DFT results

[rev-vdW-DF2] OH* on Al/Rh-terminated RhAl(110), A = 1.01 nm² (remark: the surface itself rearranges): work function at an adsorbate density of 9.9 nm⁻² = 3.22 eV, mean net charge per adsorbate from Bader analysis, coverage 9.9 per nm² = -0.84 e, work function at an adsorbate density of 11.9 nm⁻² = 2.90 eV, mean net charge per adsorbate from Bader analysis, coverage 11.9 per nm² = -0.84 e, work function at an adsorbate density of 13.8 nm⁻² = 3.06 eV, mean net charge per adsorbate from Bader analysis, coverage 13.8 per nm² = -0.82 e
[r2SCAN] underdense amorphous InGaZnO4 of density 5.24 g/cm³, O atom (bonded to 2 In and 2 Ga; 3.32 Å from the defect) at interstitial H (charge -1; as H on metal; nearest metals Ga at 1.6 Å, In at 2.0 Å, Ga at 2.9 Å, Ga at 3.1 Å and Ga at 3.1 Å) (remark: not checked against measurements; a learned potential made the glass; usually not the lowest form at this charge; without the cell's charged background, about 0.2 eV higher per unit of positive charge; with the core hole its sign may differ): O 1s BE shift (initial state only) vs. mean O BE of the defect-free film = 0.16 eV, initial-state O 1s core-level binding energy shift relative to the same atom in the defect-free structure = -0.46 eV
[harmonic transition-state theory on r2SCAN+rVV10//rev-vdW-DF2] surface dissociation step N2(ad) → 2 N(ad) on molybdenum(110) with a pre-existing oxygen coverage of 10.7 atoms per nm², A = 1.12 nm² (remark: the same calculation in rev-vdW-DF2 missed its lab check on clean surfaces' barriers; the layer rearranges into a higher form than its reference, and a lower one may exist; the layer has a lower arrangement that the search missed; the barrier may be far too high, as the path may not begin at the reactant's lowest pose): log10 of the reverse rate coefficient in s⁻¹ per surface site at 300 °C, for unit coverages of the reacting species = -21.3
[r2SCAN+rVV10] wurtzite-phase BeO, unstrained (remark: not checked against measurements): k_t² = 0.2 %
[PBE0-D3(BJ)//ωB97X-D3(BJ)] gas-phase dissociative electron attachment e⁻ + ZnH(OiPr) → Zn(OiPr)⁻ + H (remark: not checked against measurements): reaction threshold energy from thermochemistry at 0 K = 1.65 eV
[RPBE ΔSCF on r2SCAN+rVV10 geometries] pristine TiN(100), C atom (in CHO2; bonded to H and 2 O) of reacted HCOOH (split into CHO2 (on Ti) and H (on N)), surface coverage 0.86 nm⁻² (remark: its lab check passed, but had no case like this; other products may be lower): C 1s binding energy (referenced to the Fermi level, calibrated to one measured line) = 287.30 eV
[ωB97M-V without VV10//ωB97X-D3(BJ)] gaseous Se(NMe2)2, name: bis(dimethylamido)selenium: μ = 1.77 D
[harmonic transition-state theory on rev-vdW-DF2] the reaction Ti(N(CH3)2)2Cl* + AlH3Cl* → TiH(N(CH3)2)2Cl* + AlH2Cl* on Al-terminated γ-TiAl(110) (remark: this method missed its lab check on barriers; a bond is so stretched that an adsorbate may be little more than its pieces): log10 of the forward rate constant in site⁻¹ s⁻¹ at 200 °C and unit coverages = 9.6, log10 of the forward rate constant in site⁻¹ s⁻¹ at 300 °C and unit coverages = 10.2, log10 of the forward rate constant in site⁻¹ s⁻¹ at 400 °C and unit coverages = 10.6, log10 of the reverse rate coefficient in s⁻¹ per surface site at 300 °C, for unit coverages of the reacting species = 8.7
[PBEsol] the Σ99 (557)[1-10] symmetric tilt grain boundary in diamond-cubic Si (remark: not checked against measurements; a lower structure may exist; may depend on the cell's size): interfacial energy of the grain boundary = 0.409 J/m2
[HSE06 on r2SCAN geometries] amorphous Ga-Zn-O with Ga:Zn = 1:2, O atom (bonded to 4 Zn; 3.04 Å from the defect) at interstitial H (charge -1; as H on metal; nearest metals Zn at 1.7 Å, Zn at 1.7 Å, Zn at 2.8 Å, Ga at 2.8 Å and Zn at 3.1 Å) (remark: such values missed their lab check; a learned potential made the glass; usually not the lowest form at this charge; the sign means little, as η is near 1): ¹⁷O quadrupole coupling C_Q (eQV_zz/h) = -3.18 MHz
[r2SCAN] symmetric tilt grain boundary (1 0 11)[010] of C11b-type WSi2: shortest Si–Si interatomic distance = 2.36 Å, nearest-neighbor Si-W distance (shortest) = 2.36 Å, shortest W–W interatomic distance = 3.07 Å
[optB88-vdW//rev-vdW-DF2] reaction Al(N(CH3)2)(C2H5)2* → Al(N(CH3)2)(C2H5)* + C2H5* on Al-terminated Al3Ta(110) (remark: this method puts whole depositions too far uphill): ΔE_rxn (species adsorbed separately) = 0.05 eV
[PBE0-D3(BJ)//ωB97X-D3(BJ)] gas-phase dissociation Ni(OH)(acac) → Ni(OH) + acac, acac: acetylacetonato (remark: not checked against measurements): BDE at 0 K = 4.19 eV
[transition-state theory on r2SCAN+rVV10] methylated a-SiO2 representing SiOCH, with surface densities of 2.8 nm⁻² for Si-CH3 and 1.4 nm⁻² for OH, reaction RuCpEt(CO)2 → Ru(C5H5)Et(CO)* + CO (RuCpEt(CO)2 = dicarbonyl(cyclopentadienyl)(ethyl)ruthenium) at a full inhibitor layer of bis(dimethylamino)dimethylsilane (bound by SiMe2(NMe2)2 + H* → SiC4H12N* + C2H7N; 0.7 per nm²), 1.45 nm² periodic slab, gas held at 10 Pa (remark: not checked against measurements; from a constrained structure, not a true saddle; one patch of a glass that a learned potential made; the slab may have a lower form; with estimated vibrations): log₁₀ of the Arrhenius prefactor for the surface reaction starting from the adsorbed state, in s⁻¹, at 250 °C = 12.4, common logarithm of the forward reaction rate coefficient (per second, from the adsorbed state) at 250 °C = -15.5
[r2SCAN-D4//ωB97X-D3(BJ)] gas-phase dissociative ionization e⁻ + GeMe(NH2)3 → GeMe(NH2)2 + NH2⁺ + 2 e⁻ (remark: not checked against measurements): reaction threshold energy from thermochemistry at 0 K = 14.54 eV
[r2SCAN with HSE06 band edges] m-hafnium(IV) oxide, point defect Al_{i} (remark: a lower state may be missing; such peaks were too low in GaN): emission peak energy for radiative hole capture in charge state +1 = 2.67 eV
[rev-vdW-DF2//r2SCAN+rVV10] NH3 on an initially clean (110) surface of GaP, adsorbed as the whole molecule, 0.80 per square nanometre (remark: the same calculation in r2SCAN+rVV10 missed its lab check): electronic adsorption energy ΔE_ads, exothermic negative = -1.29 eV
[r2SCAN+rVV10//rev-vdW-DF2] surface reaction SiHCl3* → SiHCl2* + Cl* on the Ni-terminated δ-Ni2Si(100) surface (axes b < a < c) (remark: not checked against measurements): ΔE_rxn (species adsorbed separately) = -0.83 eV
[harmonic transition-state theory on RPBE//rev-vdW-DF2] splitting of chemisorbed SiHF3 into adsorbed SiF3 and a hydrogen adatom on Si-terminated CoSi2(111) (remark: DFT didn't follow the whole path): log10 of the forward rate constant in s⁻¹ at 200 °C = 4.6, log10 of the forward rate constant in s⁻¹ at 300 °C = 5.9, log10 of the forward rate constant in s⁻¹ at 400 °C = 6.8, log10 of the reverse rate coefficient in s⁻¹ per surface site at 300 °C, for unit coverages of the reacting species = 0.8, log10 of the reactive uptake coefficient per gas-surface collision at T = 300 °C = -10.3
[ωB97X-D3(BJ)] gaseous Co2(CO)8⁻, doublet, rearranged, anion of: dicobalt octacarbonyl: Hirshfeld partial charge on each cobalt atom = -0.10 e, Hirshfeld atomic spin population of each Co = 0.62
[PBEsol (partly with r2SCAN force constants) + T-matrix and Boltzmann transport] 4H-carborundum [P63mc, #186], point defect Sn_{Si}, 4H structure, h site of the Si sublattice, 1e20 uncharged defects per cm³, single-mode RTA at 300 K (remark: the same calculation in r2SCAN missed its lab check; from a small supercell, whose images affect the defect strongly): frequency below which phonons contribute 50% of κL = 2.6 THz, Λph at 50% cumulative κph = 670 nm
[r2SCAN+rVV10] Ce-doped polar orthorhombic HfO2 (Pca2₁) with Ce on 6.25% of cation sites, εxx = εyy = 0% referred to the polar phase's (111) plane, this phase's own lowest-energy orientation, one SQS realization, Hf30Ce2O64: effective coordination number around Ce = 6.7, average first-shell bond length of Ce = 2.261 Å, effective coordination number around Hf = 6.8, average first-shell bond length of Hf = 2.135 Å, effective coordination number around O = 3.4, average first-shell bond length of O = 2.139 Å
[HSE06 (relaxed in HSE06)] F_O defect in a-In-Ga-Zn-O with a cation ratio of In:Ga:Zn = 1:1:2, EF = E_CBM, chemical potentials from ½F2 and ½O2, O site with bonds of 1.92 Å to Ga, 1.94 and 2.03 Å to Zn and 2.20 Å to In before substitution (remark: a learned potential made the glass; not checked against measurements; one site in one model; the ion has left its site, so it's more like an interstitial near a neutral vacancy; includes a lasting rearrangement of the glass): energy of formation for charge state -1 = 0.74 eV
[detailed balance with unit sticking on optB88-vdW//rev-vdW-DF2] Al(N(CH3)2)2Cl adsorbed on the Al/Co-terminated CoAl(110) surface (remark: the same calculation in rev-vdW-DF2 missed its lab check on binding energies): log10 k_des(200 °C) in s⁻¹ = -8.7, log10 k_des(300 °C) in s⁻¹ = -3.8, log10 k_des(400 °C) in s⁻¹ = -0.4